monoclinic Cu2SiS3 [Cc], interstitial Cu, in the growth that favours it most | r2SCAN with HSE06 band edges | formation energy with the Fermi level at midgap: 1.78 eV
Ca3Ir4Si4 [I-43m], (110) surface, ending in CaIr2Si2 over Ir | DFT (r2SCAN) | workfunction: 3.86 eV
4H-carborundum, nearest-neighbor Mg_Si–C_i pair | DFT (r2SCAN) (remark: Mg_Si–C_i can rearrange into a lower defect) | association energy (positive = bound) for (Mg_Si–C_i)^+ formed from Mg_Si^- + C_i^2+: 2.13 eV | association energy (positive = bound) for (Mg_Si–C_i)^0 formed from Mg_Si^- + C_i^+: 2.46 eV | association energy (positive = bound) for (Mg_Si–C_i)^- formed from Mg_Si^2- + C_i^+: 1.82 eV | association energy (positive = bound) for (Mg_Si–C_i)^2- formed from Mg_Si^2- + C_i^0: 0.84 eV
cubic diindium trioxide, nearest-neighbor Al_In–Zn_In pair | hybrid DFT (HSE06) (remark: the host may rearrange around Al_In–Zn_In(+1); the host may rearrange around Zn_In(+1)) | association energy (positive = bound) for (Al_In–Zn_In)^+ formed from Al_In^0 + Zn_In^+: 0.34 eV
ferroelectric orthorhombic hafnium(IV) oxide, Au_i | r2SCAN with HSE06 band edges (remark: further charges may be stable) | number of unpaired electrons per defect of charge +4: 1 | number of unpaired electrons per defect of charge +3: 0.00 | number of unpaired electrons per defect of charge +1: 0.00 | number of unpaired electrons per defect of charge -1: 0.00
Rb4CaBr6 [R-3c], (11-20) surface, ending in 2 Rb over 2 Br | r2SCAN+rVV10 | directionally averaged tensile surface stress: 0.0 N/m
Dy2Ni3B6 [Cmmm], (010) surface, ending in half a plane of Dy over Dy and, on the other side, ending in half a plane of Dy over 2 B | DFT (r2SCAN) | mean E_surf: 2.70 J/m^2 | mean tensile surface stress τ (in-plane average): -0.9 N/m
La3Au4Al2 [C2/m], (20-1) surface, ending in La over Au | DFT (r2SCAN) | workfunction: 2.63 eV
Y-Ni-Al compound YNiAl3 [Pnma] | DFT (r2SCAN) | theoretical VBM–CBM gap: 0.00 eV
MgHg2Te3 (magnesium mercury telluride) [Cc], V_Hg, 4a site, fractional coordinates 0.0, 0.42, 1.0, growth limit where the defect forms most readily | r2SCAN+rVV10 with HSE06 band edges (remark: further charges may be stable) | formation energy in the +2 charge state with the Fermi level at the valence band maximum: 1.56 eV | formation energy in the 0 charge state with the Fermi level at the valence band maximum: 1.61 eV | formation energy in the -2 charge state with the Fermi level at the valence band maximum: 2.30 eV
C8H9CoNO6 [P-1], (110) surface, ending in H (out of HON) over 2 H (out of 3 H), H (out of 3 H), ON (out of HON) and 2 H, from the bulk band edges | hybrid DFT (HSE06) | ionization energy: 5.87 eV
hexagonal Laves phase TaCr2(10-10) surface, Ta2Cr termination above 2 Cr | DFT (r2SCAN) | displacement of surface tantalum atoms away from the middle of the slab: -0.14 Å | displacement of surface chromium atoms away from the middle of the slab: -0.01 Å
gamma-titanium monoaluminide [P4/mmm], dilute Si impurity | DFT (r2SCAN) (remark: it replaces Al) | E_sol at the solubility limit: 0.68 eV | solute misfit volume: -4.7 Å³ per solute atom
MgIn2Te4 (magnesium indium telluride) [R-3m] | hybrid DFT (HSE06) | theoretical band gap energy Eg of the free-standing monolayer: 1.27 eV
BiScS3 (bismuth scandium sulfide) [P21/m], V_S, 2e (0.73, 0.25, 0.97), under optimal growth conditions for forming this defect | r2SCAN+rVV10 with HSE06 band edges (remark: further charges may be stable) | formation energy with the Fermi level at midgap: 0.80 eV
YFe4Si (yttrium iron silicide) [Cmmm], (110) slab, Fe termination above FeSi | DFT (r2SCAN) | workfunction: 3.93 eV
AgCuAl2O4 [P-6m2], interstitial H | r2SCAN with HSE06 band edges | number of unpaired electrons per defect of charge +1: 0.00 | number of unpaired electrons per defect of charge 0: 1 | number of unpaired electrons per defect of charge -1: 0.00
Ba3(BO3)As [P63/mmc], Si_B | r2SCAN with HSE06 band edges | (0/-) thermodynamic transition level above the valence band edge: 1.17 eV | (0/-) thermodynamic transition level below the conduction band edge: 1.13 eV
LaCoGe2 [Cmcm], (001) surface, ending in LaCoGe2 over LaCoGe2 | DFT (r2SCAN) | directionally averaged tensile surface stress: 1.7 N/m
Ba2Sn [Pnma], (100) surface, ending in Ba over Ba, from the bulk band edges | DFT (r2SCAN) | ionization energy: 1.88 eV
CuHg2AlS4 (copper mercury aluminum sulfide) [I-4], Si_Al | r2SCAN with HSE06 band edges | (+/0) thermodynamic transition level above the valence band edge: 1.33 eV | (+/0) thermodynamic transition level below the conduction band edge: 0.01 eV
VOF3 [P21/c], (010) surface, ending in O over F and F, from the bulk band edges | hybrid DFT (HSE06) | EA: 5.76 eV
MoSe1.778S0.222 [P63/mmc], random solid solution | r2SCAN+rVV10 | E_form: -0.78 eV/atom
In3CrF6 [R-3], (01-12) surface, ending in In over F | r2SCAN+U | directionally averaged tensile surface stress: 0.3 N/m